Calculated properties

crystal  space group  case  functional  remark  result
tetragonal CoCu$_8$  I4/mmm, #139  -  EAM (force field)  -  isotropic shear modulus μ (Hill approximation) 50.93 GPa; Young's modulus E in the Hill approximation 135.6 GPa; stiffness matrix element C11 222.6 GPa; stiffness matrix element C12 63.11 GPa; stiffness matrix element C13 116.8 GPa; stiffness matrix element C33 169.1 GPa
FeTlNa2O4  P2/m, #10  -  MACE-MPA-0 (machine-learned potential)  -  isotropic shear modulus μ (Hill approximation) 45.77 GPa; Young's modulus E in the Hill approximation 117.5 GPa; Hill-averaged Poisson ratio 0.284; aggregate compressional wave velocity V$_P$ 4.992 km s⁻¹; transverse sound velocity v$_t$ of the polycrystalline aggregate 2.742 km s⁻¹; Debye temperature from elastic wave velocities 390.8 K
rhombohedral CsSbTe$_2$  R3m, #160  -  r2SCAN meta-GGA  -  isotropic shear modulus μ (Hill approximation) 14.71 GPa; Young's modulus E in the Hill approximation 37.36 GPa; stiffness matrix element C11 43.24 GPa; stiffness matrix element C12 16.47 GPa; stiffness matrix element C13 18.59 GPa
HfMoSe3Te  P3m1  -  rVV10  -  isotropic shear modulus μ (Hill approximation) 25.26 GPa; Young's modulus E in the Hill approximation 61.93 GPa; stiffness matrix element C11 106.2 GPa; stiffness matrix element C12 18.13 GPa; stiffness matrix element C13 16.57 GPa; stiffness matrix element C33 47.46 GPa
trigonal ordered HgMnSe$_{0.5}$Te$_{1.5}$  P3m1, #156  -  PET-OMat-S (machine-learned potential)  -  isotropic shear modulus μ (Hill approximation) 11.70 GPa; Young's modulus E in the Hill approximation 31.63 GPa; stiffness matrix element C11 51.84 GPa; stiffness matrix element C12 30.33 GPa; stiffness matrix element C13 24.87 GPa; stiffness matrix element C33 57.26 GPa
orthorhombic ordered Cd$_2$Se$_{0.5}$S$_{0.5}$Po  Ama2, #40  -  PET-MAD-S 1.6 (machine-learned potential)  -  isotropic shear modulus μ (Hill approximation) 13.14 GPa; Young's modulus E in the Hill approximation 35.76 GPa; Γ-point frequency of the computational cell's topmost phonon branch 257.5 cm-1; relative energy vs. I$\bar{4}$ ordering 9.368 meV per atom; Hill-averaged Poisson ratio 0.361; aggregate compressional wave velocity V$_P$ 3.093 km s⁻¹
tetragonal carbon disulphide  P4$_2$/mnm, #136  -  rVV10  -  isotropic shear modulus μ (Hill approximation) 1.79 GPa; Young's modulus E in the Hill approximation 4.98 GPa; stiffness matrix element C11 7.88 GPa; stiffness matrix element C12 7.40 GPa; stiffness matrix element C13 6.76 GPa
In4GaAs4Sb  R3m  -  PET-OMAD-S (machine-learned potential)  -  isotropic shear modulus μ (Hill approximation) 26.06 GPa; Young's modulus E in the Hill approximation 67.10 GPa; stiffness matrix element C11 93.26 GPa; stiffness matrix element C12 34.79 GPa; stiffness matrix element C13 29.21 GPa; stiffness matrix element C33 100.2 GPa
rhombohedral Mo$_2$CdC  R3m, #160  -  PET-OMAD-S (machine-learned potential)  -  isotropic shear modulus μ (Hill approximation) 76.32 GPa; Young's modulus E in the Hill approximation 196.6 GPa; stiffness matrix element C11 269.0 GPa; stiffness matrix element C12 112.0 GPa; stiffness matrix element C13 95.60 GPa; stiffness matrix element C33 247.2 GPa
monoclinic La$_6$PAs$_5$  C2/m, #12  -  PET-MAD-S 1.6 (machine-learned potential)  -  isotropic shear modulus μ (Hill approximation) 45.01 GPa; Young's modulus E in the Hill approximation 108.5 GPa; Hill-averaged Poisson ratio 0.205; aggregate compressional wave velocity V$_P$ 4.511 km s⁻¹; transverse sound velocity v$_t$ of the polycrystalline aggregate 2.749 km s⁻¹; Debye temperature from elastic wave velocities 295.0 K
tetragonal Hf$_3$Si$_2$  P4/mbm, #127  -  SevenNet-l3i5 (machine-learned potential)  -  isotropic shear modulus μ (Hill approximation) 68.12 GPa; Young's modulus E in the Hill approximation 175.9 GPa; stiffness matrix element C11 232.3 GPa; stiffness matrix element C12 103.7 GPa; stiffness matrix element C13 101.1 GPa; stiffness matrix element C33 192.3 GPa
orthorhombic Co$_3$Si  Cmcm, #63  -  PET-OMat-S (machine-learned potential)  -  isotropic shear modulus μ (Hill approximation) 103.0 GPa; Young's modulus E in the Hill approximation 265.3 GPa; Hill-averaged Poisson ratio 0.287; aggregate compressional wave velocity V$_P$ 6.594 km s⁻¹; transverse sound velocity v$_t$ of the polycrystalline aggregate 3.603 km s⁻¹; Debye temperature from elastic wave velocities 542.6 K
orthorhombic CsAgZnSe$_2$  Cmme, #67  -  MACE-MPA-0 (machine-learned potential)  -  isotropic shear modulus μ (Hill approximation) 7.45 GPa; Young's modulus E in the Hill approximation 19.54 GPa; Hill-averaged Poisson ratio 0.311; aggregate compressional wave velocity V$_P$ 2.332 km s⁻¹; transverse sound velocity v$_t$ of the polycrystalline aggregate 1.220 km s⁻¹; Debye temperature from elastic wave velocities 129.6 K
AgCu7  P2/m  -  EAM (force field)  -  isotropic shear modulus μ (Hill approximation) 21.63 GPa; Young's modulus E in the Hill approximation 60.57 GPa; Hill-averaged Poisson ratio 0.400; aggregate compressional wave velocity V$_P$ 3.797 km s⁻¹; transverse sound velocity v$_t$ of the polycrystalline aggregate 1.551 km s⁻¹; Debye temperature from elastic wave velocities 223.7 K
orthorhombic CdCu$_3$S$_3$Se  Pmm2, #25  -  PET-OMAD-S (machine-learned potential)  -  isotropic shear modulus μ (Hill approximation) 15.47 GPa; Young's modulus E in the Hill approximation 43.59 GPa; Hill-averaged Poisson ratio 0.409; aggregate compressional wave velocity V$_P$ 4.415 km s⁻¹; transverse sound velocity v$_t$ of the polycrystalline aggregate 1.734 km s⁻¹; Debye temperature from elastic wave velocities 218.2 K
orthorhombic MgZrPt$_4$Ga$_2$  Amm2, #38  -  MACE-MPA-0 (machine-learned potential)  -  isotropic shear modulus μ (Hill approximation) 40.74 GPa; Young's modulus E in the Hill approximation 111.5 GPa; Hill-averaged Poisson ratio 0.369; aggregate compressional wave velocity V$_P$ 3.923 km s⁻¹; transverse sound velocity v$_t$ of the polycrystalline aggregate 1.790 km s⁻¹; Debye temperature from elastic wave velocities 234.1 K
monoclinic ordered InAs$_{0.125}$P$_{0.375}$Sb$_{0.5}$  C2, #5  -  PET-OMAD-S (machine-learned potential)  -  isotropic shear modulus μ (Hill approximation) 23.19 GPa; Young's modulus E in the Hill approximation 60.26 GPa; Hill-averaged Poisson ratio 0.299; empirical Vickers hardness estimate 3.502 GPa; aggregate compressional wave velocity V$_P$ 3.853 km s⁻¹; transverse sound velocity v$_t$ of the polycrystalline aggregate 2.062 km s⁻¹
cubic uranium trisilicide  Pm$\bar{3}$m, #221  -  CHGNet 0.3.0 (machine-learned potential)  -  isotropic shear modulus μ (Hill approximation) 46.55 GPa; Young's modulus E in the Hill approximation 127.6 GPa; stiffness matrix element C11 215.7 GPa; stiffness matrix element C12 138.3 GPa; stiffness matrix element C44 52.64 GPa; Hill-averaged Poisson ratio 0.370
monoclinic Hf$_3$Ta$_4$N$_7$  C2/m, #12  -  MACE-MPA-0 (machine-learned potential)  -  isotropic shear modulus μ (Hill approximation) 95.12 GPa; Young's modulus E in the Hill approximation 259.3 GPa; Hill-averaged Poisson ratio 0.363; aggregate compressional wave velocity V$_P$ 5.572 km s⁻¹; transverse sound velocity v$_t$ of the polycrystalline aggregate 2.584 km s⁻¹; Debye temperature from elastic wave velocities 386.1 K
rhombohedral LaCdPS  R$\bar{3}$m, #166  -  SevenNet-0 (machine-learned potential)  -  isotropic shear modulus μ (Hill approximation) 21.53 GPa; Young's modulus E in the Hill approximation 58.35 GPa; stiffness matrix element C11 103.5 GPa; stiffness matrix element C12 65.30 GPa; stiffness matrix element C13 51.00 GPa; stiffness matrix element C33 76.77 GPa
L12 ScIr3  Pm-3m  at 2 GPa  PET-OMAD-S (machine-learned potential)  -  isotropic shear modulus μ (Hill approximation) 121.7 GPa; Young's modulus E in the Hill approximation 314.8 GPa; stiffness matrix element C11 360.1 GPa; stiffness matrix element C12 202.1 GPa; stiffness matrix element C44 162.4 GPa; Hill-averaged Poisson ratio 0.294
cubic antiperovskite Sr3SiO  Pm-3m  -  vdW-DF-C09  -  isotropic shear modulus μ (Hill approximation) 43.88 GPa; Young's modulus E in the Hill approximation 104.0 GPa; stiffness matrix element C11 117.8 GPa; stiffness matrix element C12 23.44 GPa; stiffness matrix element C44 41.80 GPa; Hill-averaged Poisson ratio 0.184
hexagonal ScAgSi  P$\bar{6}$2m, #189  -  MACE-MPA-0 (machine-learned potential)  -  isotropic shear modulus μ (Hill approximation) 62.36 GPa; Young's modulus E in the Hill approximation 154.5 GPa; stiffness matrix element C11 172.0 GPa; stiffness matrix element C12 49.69 GPa; stiffness matrix element C13 70.90 GPa; stiffness matrix element C33 160.0 GPa
orthorhombic SrIrFe  Imma, #74  -  SevenNet-0 (machine-learned potential)  -  isotropic shear modulus μ (Hill approximation) 27.36 GPa; Young's modulus E in the Hill approximation 73.12 GPa; Hill-averaged Poisson ratio 0.336; aggregate compressional wave velocity V$_P$ 3.353 km s⁻¹; transverse sound velocity v$_t$ of the polycrystalline aggregate 1.665 km s⁻¹; Debye temperature from elastic wave velocities 209.1 K
orthorhombic InAl$_6$P$_2$As$_5$  Imm2, #44  -  PET-OMAD-S (machine-learned potential)  -  isotropic shear modulus μ (Hill approximation) 35.60 GPa; Young's modulus E in the Hill approximation 91.23 GPa; Hill-averaged Poisson ratio 0.281; empirical Vickers hardness estimate 5.376 GPa; aggregate compressional wave velocity V$_P$ 5.620 km s⁻¹; transverse sound velocity v$_t$ of the polycrystalline aggregate 3.101 km s⁻¹
Cd2Ge2PBi2As  P1  P1 order with 50% unlike pairs  SevenNet-l3i5 (machine-learned potential)  -  isotropic shear modulus μ (Hill approximation) 8.15 GPa; Young's modulus E in the Hill approximation 22.77 GPa; Γ-point frequency of the computational cell's topmost phonon branch 324.2 cm-1; relative energy vs. C2 ordering -13.53 meV per atom; Hill-averaged Poisson ratio 0.397; aggregate compressional wave velocity V$_P$ 2.773 km s⁻¹
tetragonal Ti$_2$Ag$_2$CoCuAl$_2$  P$\bar{4}$m2, #115  -  PET-OMat-S (machine-learned potential)  -  isotropic shear modulus μ (Hill approximation) 32.26 GPa; Young's modulus E in the Hill approximation 89.32 GPa; stiffness matrix element C11 198.8 GPa; stiffness matrix element C12 67.66 GPa; stiffness matrix element C13 120.9 GPa; stiffness matrix element C33 144.7 GPa
rhombohedral HgBiP  R3m, #160  -  HSE06 hybrid DFT  doubtful: it relaxed to a cell whose proportions differ from the given one's by over 8%  isotropic shear modulus μ (Hill approximation) 7.55 GPa; Young's modulus E in the Hill approximation 19.36 GPa; stiffness matrix element C11 54.31 GPa; stiffness matrix element C12 15.70 GPa; stiffness matrix element C13 9.58 GPa; stiffness matrix element C33 8.85 GPa
rhombohedral InAlO$_3$  R3c, #161  with the lattice vectors of BiAlO$_3$  MACE-MPA-0 (machine-learned potential)  -  isotropic shear modulus μ (Hill approximation) 62.82 GPa; Young's modulus E in the Hill approximation 157.3 GPa; stiffness matrix element C11 232.2 GPa; stiffness matrix element C12 91.01 GPa; stiffness matrix element C13 35.83 GPa; stiffness matrix element C33 183.5 GPa
FrCsMnF5  Pmmm  on the lattice of FrRbMnF5  GGA-PBEsol  -  isotropic shear modulus μ (Hill approximation) 14.51 GPa; Young's modulus E in the Hill approximation 37.49 GPa; largest on-site spin moment 3.273 μB; Hill-averaged Poisson ratio 0.292; aggregate compressional wave velocity V$_P$ 3.101 km s⁻¹; transverse sound velocity v$_t$ of the polycrystalline aggregate 1.681 km s⁻¹
monoclinic C$_7$H$_4$I$_2$Se  P2$_1$/m, #11  -  r2SCAN+D3(BJ)  -  isotropic shear modulus μ (Hill approximation) 4.99 GPa; Young's modulus E in the Hill approximation 13.09 GPa; Hill-averaged Poisson ratio 0.312
tetragonal Au$_4$Zn$_4$Ge  I4/mmm, #139  -  MACE-MPA-0 (machine-learned potential)  -  isotropic shear modulus μ (Hill approximation) 3.78 GPa; Young's modulus E in the Hill approximation 11.20 GPa; stiffness matrix element C11 101.5 GPa; stiffness matrix element C12 100.9 GPa; stiffness matrix element C13 88.85 GPa; stiffness matrix element C33 116.4 GPa